{"formula": "gas-phase reaction Hf(NEtMe)4 + H2O → Hf(NEtMe)3(OH) + HNEtMe", "xc": "transition-state theory on ωB97M(2)//PBE0-D3(BJ)", "remark": "not checked against measurements; the reactants first form a complex; the barrier from the reactants' complex may be much higher", "log10 of the rate per molecule in s⁻¹ under 100 Pa of the co-reactant (200 °C)": 3.6, "log10 of the rate per molecule in s⁻¹ under 100 Pa of the co-reactant (300 °C)": 3.3, "log10 of the rate per molecule in s⁻¹ under 100 Pa of the co-reactant (400 °C)": 3.1}
{"formula": "gas-phase reaction ZrH4 + NH3 → ZrH3(NH2) + H2", "xc": "transition-state theory on PBE0-D3(BJ)", "remark": "not checked against measurements; the reactants first form a complex; the barrier from the reactants' complex may be much higher; at the collision or kT/h limit", "log10 of the rate per molecule in s⁻¹ under 100 Pa of the co-reactant (200 °C)": 7.0, "log10 of the rate per molecule in s⁻¹ under 100 Pa of the co-reactant (300 °C)": 7.0}
{"formula": "gas-phase reaction AlEt3 + HF → AlEt2F + C2H6", "xc": "transition-state theory on CCSD(T)//PBE0-D3(BJ)", "remark": "not checked against measurements; the reactants first form a complex; the barrier from the reactants' complex may be much higher", "log10 of the rate per molecule in s⁻¹ under 100 Pa of the co-reactant (200 °C)": 5.3, "log10 of the rate per molecule in s⁻¹ under 100 Pa of the co-reactant (300 °C)": 4.9, "log10 of the rate per molecule in s⁻¹ under 100 Pa of the co-reactant (400 °C)": 4.6}
{"formula": "gas-phase reaction Te(tBu)2 + H2O → Te(tBu)(OH) + isobutane", "xc": "transition-state theory on CCSD(T)//PBE0-D3(BJ)", "remark": "not checked against measurements; the barrier from the reactants' complex may be much higher", "log10 of the rate per molecule in s⁻¹ under 100 Pa of the co-reactant (200 °C)": -24.1, "log10 of the rate per molecule in s⁻¹ under 100 Pa of the co-reactant (300 °C)": -19.4, "log10 of the rate per molecule in s⁻¹ under 100 Pa of the co-reactant (400 °C)": -16.1}
{"formula": "gas-phase reaction Ge(dmamp)2 + HF → GeF(dmamp) + Hdmamp", "case": "dmamp: 1-dimethylamino-2-methyl-2-propoxo", "xc": "transition-state theory on PBE0-D3(BJ)", "remark": "not checked against measurements; the reactants first form a complex; the barrier from the reactants' complex may be much higher", "log10 of the rate per molecule in s⁻¹ under 100 Pa of the co-reactant (200 °C)": 2.6, "log10 of the rate per molecule in s⁻¹ under 100 Pa of the co-reactant (300 °C)": 2.6, "log10 of the rate per molecule in s⁻¹ under 100 Pa of the co-reactant (400 °C)": 2.5}
{"formula": "gas-phase reaction As(NEt2)3 + H2O → As(NEt2)2(OH) + HNEt2", "xc": "transition-state theory on PBE0-D3(BJ)", "remark": "not checked against measurements; the barrier from the reactants' complex may be much higher", "log10 of the rate per molecule in s⁻¹ under 100 Pa of the co-reactant (200 °C)": -5.8, "log10 of the rate per molecule in s⁻¹ under 100 Pa of the co-reactant (300 °C)": -4.4, "log10 of the rate per molecule in s⁻¹ under 100 Pa of the co-reactant (400 °C)": -3.5}
{"formula": "gas-phase reaction ZrH4 + H2S → ZrH3(SH) + H2", "xc": "transition-state theory on ωB97M(2)//PBE0-D3(BJ)", "remark": "not checked against measurements; the reactants first form a complex; the barrier from the reactants' complex may be much higher", "log10 of the rate per molecule in s⁻¹ under 100 Pa of the co-reactant (300 °C)": 6.6, "log10 of the rate per molecule in s⁻¹ under 100 Pa of the co-reactant (400 °C)": 6.3}
{"formula": "the gas-phase reaction Ru(MeCp)(dmpd) + NH3 → Ru(dmpd)(NH2) + MeCpH", "case": "dmpd: 2,4-dimethylpentadienyl", "xc": "transition-state theory on PBE0-D3(BJ)", "remark": "not checked against measurements; the saddle lies below the separated products; the barrier from the reactants' complex may be much higher", "log10 of the rate per molecule in s⁻¹ under 100 Pa of the co-reactant (200 °C)": -18.5, "log10 of the rate per molecule in s⁻¹ under 100 Pa of the co-reactant (300 °C)": -15.0, "log10 of the rate per molecule in s⁻¹ under 100 Pa of the co-reactant (400 °C)": -12.4}
{"formula": "gas-phase reaction MoCl4 + SiH4 → MoHCl3 + SiH3Cl", "xc": "transition-state theory on ωB97M-V//PBE0-D3(BJ)", "remark": "not checked against measurements; oxidative addition wasn't searched", "log10 of the rate per molecule in s⁻¹ under 100 Pa of the co-reactant (200 °C)": -7.3, "log10 of the rate per molecule in s⁻¹ under 100 Pa of the co-reactant (300 °C)": -5.4, "log10 of the rate per molecule in s⁻¹ under 100 Pa of the co-reactant (400 °C)": -4.1}
{"formula": "gas-phase reaction AlEt2Cl + H2O → AlEtCl(OH) + C2H6", "xc": "transition-state theory on ωB97M(2)//PBE0-D3(BJ)", "remark": "not checked against measurements; the reactants first form a complex; the barrier from the reactants' complex may be much higher", "log10 of the rate per molecule in s⁻¹ under 100 Pa of the co-reactant (200 °C)": 3.0, "log10 of the rate per molecule in s⁻¹ under 100 Pa of the co-reactant (300 °C)": 2.9, "log10 of the rate per molecule in s⁻¹ under 100 Pa of the co-reactant (400 °C)": 2.8}
{"formula": "the gas-phase reaction Al(OiPr)3 + H2S → Al(OiPr)2(SH) + iPrOH", "xc": "transition-state theory on ωB97M(2)//PBE0-D3(BJ)", "remark": "not checked against measurements; the saddle lies below the separated products; the reactants first form a complex; the barrier from the reactants' complex may be much higher", "log10 of the rate per molecule in s⁻¹ under 100 Pa of the co-reactant (200 °C)": 4.0, "log10 of the rate per molecule in s⁻¹ under 100 Pa of the co-reactant (300 °C)": 3.7, "log10 of the rate per molecule in s⁻¹ under 100 Pa of the co-reactant (400 °C)": 3.6}
{"formula": "gas-phase reaction Ge(NMe2)4 + HF → GeF(NMe2)3 + HNMe2", "xc": "transition-state theory on CCSD(T)//PBE0-D3(BJ)", "remark": "not checked against measurements; the reactants first form a complex; the barrier from the reactants' complex may be much higher", "log10 of the rate per molecule in s⁻¹ under 100 Pa of the co-reactant (200 °C)": 1.8, "log10 of the rate per molecule in s⁻¹ under 100 Pa of the co-reactant (300 °C)": 2.0, "log10 of the rate per molecule in s⁻¹ under 100 Pa of the co-reactant (400 °C)": 2.1}
{"formula": "gas-phase reaction Nb(NtBu)(NEt2)3 + NH3 → Nb(NtBu)(NH2)(NEt2)2 + HNEt2", "xc": "transition-state theory on ωB97M-V//PBE0-D3(BJ)", "remark": "not checked against measurements; the barrier from the reactants' complex may be much higher", "log10 of the rate per molecule in s⁻¹ under 100 Pa of the co-reactant (200 °C)": -2.7, "log10 of the rate per molecule in s⁻¹ under 100 Pa of the co-reactant (300 °C)": -2.0, "log10 of the rate per molecule in s⁻¹ under 100 Pa of the co-reactant (400 °C)": -1.4}
{"formula": "gas-phase reaction SiMe(OMe)3 + H2O → Si(OH)(OMe)3 + CH4", "xc": "transition-state theory on CCSD(T)//PBE0-D3(BJ)", "remark": "not checked against measurements; the barrier from the reactants' complex may be much higher", "log10 of the rate per molecule in s⁻¹ under 100 Pa of the co-reactant (200 °C)": -18.4, "log10 of the rate per molecule in s⁻¹ under 100 Pa of the co-reactant (300 °C)": -14.9, "log10 of the rate per molecule in s⁻¹ under 100 Pa of the co-reactant (400 °C)": -12.5}
{"formula": "the gas-phase reaction BEt3 + NH3 → BEt2(NH2) + C2H6", "xc": "transition-state theory on r²SCAN-D4//PBE0-D3(BJ)", "remark": "not checked against measurements; the barrier from the reactants' complex may be much higher", "log10 of the rate per molecule in s⁻¹ under 100 Pa of the co-reactant (200 °C)": -6.8, "log10 of the rate per molecule in s⁻¹ under 100 Pa of the co-reactant (300 °C)": -5.2, "log10 of the rate per molecule in s⁻¹ under 100 Pa of the co-reactant (400 °C)": -4.0}
{"formula": "the gas-phase reaction POCl3 + NH3 → POCl2(NH2) + HCl", "xc": "transition-state theory on ωB97M(2)//PBE0-D3(BJ)", "remark": "not checked against measurements; the barrier from the reactants' complex may be much higher", "log10 of the rate per molecule in s⁻¹ under 100 Pa of the co-reactant (200 °C)": -9.0, "log10 of the rate per molecule in s⁻¹ under 100 Pa of the co-reactant (300 °C)": -6.9, "log10 of the rate per molecule in s⁻¹ under 100 Pa of the co-reactant (400 °C)": -5.5}
{"formula": "the gas-phase reaction SiH3Cl + H2O → SiH3(OH) + HCl", "xc": "transition-state theory on ωB97M(2)//PBE0-D3(BJ)", "remark": "not checked against measurements; the barrier from the reactants' complex may be much higher", "log10 of the rate per molecule in s⁻¹ under 100 Pa of the co-reactant (200 °C)": -6.8, "log10 of the rate per molecule in s⁻¹ under 100 Pa of the co-reactant (300 °C)": -5.0, "log10 of the rate per molecule in s⁻¹ under 100 Pa of the co-reactant (400 °C)": -3.8}
{"formula": "gas-phase reaction Mo(NMe2)4 + HF → MoF(NMe2)3 + HNMe2", "xc": "transition-state theory on r²SCAN-D4//ωB97M-V", "remark": "not checked against measurements; the saddle lies below the separated products; the reactants first form a complex; a lower saddle may have been missed; the barrier from the reactants' complex may be much higher", "log10 of the rate per molecule in s⁻¹ under 100 Pa of the co-reactant (400 °C)": 6.6}
{"formula": "gas-phase reaction MoOF4 + NH3 → MoOF3(NH2) + HF", "xc": "transition-state theory on ωB97M(2)//PBE0-D3(BJ)", "remark": "not checked against measurements; the barrier from the reactants' complex may be much higher", "log10 of the rate per molecule in s⁻¹ under 100 Pa of the co-reactant (200 °C)": -6.1, "log10 of the rate per molecule in s⁻¹ under 100 Pa of the co-reactant (300 °C)": -4.6, "log10 of the rate per molecule in s⁻¹ under 100 Pa of the co-reactant (400 °C)": -3.5}
{"formula": "gas-phase reaction GaEt3 + H2O → GaEt2(OH) + C2H6", "xc": "transition-state theory on ωB97M(2)//PBE0-D3(BJ)", "remark": "not checked against measurements; the barrier from the reactants' complex may be much higher", "log10 of the rate per molecule in s⁻¹ under 100 Pa of the co-reactant (200 °C)": -2.9, "log10 of the rate per molecule in s⁻¹ under 100 Pa of the co-reactant (300 °C)": -1.9, "log10 of the rate per molecule in s⁻¹ under 100 Pa of the co-reactant (400 °C)": -1.2}
{"formula": "gas-phase reaction Ir(iPr-amd)3 + H2O → Ir(OH)(iPr-amd)2 + HiPr-amd", "case": "iPr-amd: N,N'-diisopropylacetamidinato", "xc": "transition-state theory on ωB97M-V//PBE0-D3(BJ)", "remark": "not checked against measurements; the saddle lies below the separated products; the barrier from the reactants' complex may be much higher", "log10 of the rate per molecule in s⁻¹ under 100 Pa of the co-reactant (200 °C)": -7.6, "log10 of the rate per molecule in s⁻¹ under 100 Pa of the co-reactant (300 °C)": -5.9, "log10 of the rate per molecule in s⁻¹ under 100 Pa of the co-reactant (400 °C)": -4.7}
{"formula": "the gas-phase reaction SiF4 + H2O → SiF3(OH) + HF", "xc": "transition-state theory on ωB97M-V//PBE0-D3(BJ)", "remark": "not checked against measurements; the barrier from the reactants' complex may be much higher", "log10 of the rate per molecule in s⁻¹ under 100 Pa of the co-reactant (200 °C)": -7.3, "log10 of the rate per molecule in s⁻¹ under 100 Pa of the co-reactant (300 °C)": -5.4, "log10 of the rate per molecule in s⁻¹ under 100 Pa of the co-reactant (400 °C)": -4.1}
{"formula": "the gas-phase reaction AlEt2Cl + NH3 → AlEtCl(NH2) + C2H6", "xc": "transition-state theory on ωB97M(2)//PBE0-D3(BJ)", "remark": "not checked against measurements; the barrier from the reactants' complex may be much higher", "log10 of the rate per molecule in s⁻¹ under 100 Pa of the co-reactant (200 °C)": 0.0, "log10 of the rate per molecule in s⁻¹ under 100 Pa of the co-reactant (300 °C)": 0.4, "log10 of the rate per molecule in s⁻¹ under 100 Pa of the co-reactant (400 °C)": 0.8}
{"formula": "gas-phase reaction Al(iPr-amd)3 + H2O → Al(OH)(iPr-amd)2 + HiPr-amd", "case": "iPr-amd: N,N'-diisopropylacetamidinato", "xc": "transition-state theory on r²SCAN-D4//PBE0-D3(BJ)", "remark": "not checked against measurements; the barrier from the reactants' complex may be much higher", "log10 of the rate per molecule in s⁻¹ under 100 Pa of the co-reactant (200 °C)": -3.1, "log10 of the rate per molecule in s⁻¹ under 100 Pa of the co-reactant (300 °C)": -2.2, "log10 of the rate per molecule in s⁻¹ under 100 Pa of the co-reactant (400 °C)": -1.6}